Computed values

According to r2SCAN meta-GGA, Mg2HgAl2Se6 in C2 has a theoretical density of 4.46 g/cc and a cohesive energy of the solid of 3.43 eV/atom.
According to r2SCAN meta-GGA, N2 Po3 Y4 in C2/m has a theoretical density of 6.89 g/cc, a ΔE vs. competing phases of 49 meV per atom and a cohesive energy of the solid of 5.20 eV/atom.
According to r2SCAN meta-GGA, tin tungstate (SnWO4) in I4_1/amd has a theoretical density of 6.12 g/cc, a ΔE vs. competing phases of 130 meV per atom and a cohesive energy of the solid of 5.66 eV/atom.
According to r2SCAN meta-GGA, MgTa2C in P-3m1 has a theoretical density of 10.53 g/cc, a ΔE vs. competing phases of 90 meV per atom, a cohesive energy of the solid of 6.74 eV/atom and a density of states at the Fermi level of 0.29 per eV per atom.
According to r2SCAN meta-GGA, ordered Ta0.5Nb0.5Ru3 in Fm-3m has a theoretical density of 12.59 g/cc, a ΔE vs. competing phases of 58 meV per atom, a cohesive energy of the solid of 6.70 eV/atom and a density of states at the Fermi level of 1.03 per eV per atom.
According to r2SCAN meta-GGA, B10 Hf4 Li2 Mg2 Na1 in P3m1 has a theoretical density of 6.26 g/cc, a cohesive energy of the solid of 5.71 eV/atom and a density of states at the Fermi level of 0.155 per eV per atom.
According to r2SCAN meta-GGA, Hf1 Si1 Zr2 in P4_2/n has a theoretical density of 7.92 g/cc, a ΔE vs. competing phases of 32 meV per atom, a cohesive energy of the solid of 6.19 eV/atom and a density of states at the Fermi level of 0.91 per eV per atom.
At the r2SCAN meta-GGA level, BaCa7Nb8F48 in P1 shows a theoretical density of 2.93 g/cc, a ΔE vs. competing phases of 43 meV per atom and a cohesive energy of the solid of 5.34 eV/atom.